r²SCAN+rVV10 on rev-vdW-DF2 geometries run on bare Rh(111), ordered monolayer of the thiol C2H6S (R-SH → RS* + ½ H2, R = ethyl), 4.02 molecules per nm², 1 per cell (remark: this kind of calculation missed its lab check; such changes were mostly too negative) finished: change in work function on coating = -1.57 eV
optB88-vdW on rev-vdW-DF2 geometries run on bare GaN(10-10), ordered monolayer of the thiol C6H6S (R-SH → RS* + H*, R = phenyl, H* on a surface anion), 4.06 molecules per nm², 2 per cell (remark: this kind of calculation missed its lab check; such changes were mostly too negative) finished: change in work function on coating (the step in the vacuum level, with no band bending) = -0.69 eV
BEEF-vdW on rev-vdW-DF2 geometries run on clean Cu(100) single-crystal surface, ordered monolayer of the sulfonic acid C10H5F17O3S (R-SO3H → RSO3* + ½ H2, R = 1H,1H,2H,2H-perfluorodecyl), 3.16 molecules per nm², 1 per cell (remark: this kind of calculation missed its lab check; such changes were mostly too negative) finished: change in work function on coating = 0.13 eV
r²SCAN+rVV10 on rev-vdW-DF2 geometries run on bare rutile TiO2(110), ordered monolayer of the phosphonic acid C12H11O3P (R-PO(OH)2 → RPO3H* + H*, R = biphenyl-4-yl, H* on a surface anion), 5.23 molecules per nm², 2 per cell (remark: this kind of calculation missed its lab check; sensitive to the slab's thickness; such changes were mostly too negative; not every molecule is bonded to the surface; protons moved, so the layer isn't quite the equation's product) finished: change in work function on coating (the step in the vacuum level, with no band bending) = -1.80 eV